| formula | symmetry | system | theory | calculated band-gap energy [eV] |
|---|---|---|---|---|
| LaLuF6 | P2/m | +2.4% uniaxial strain along [010], other dimensions held | GGA-PBEsol | 6.37 |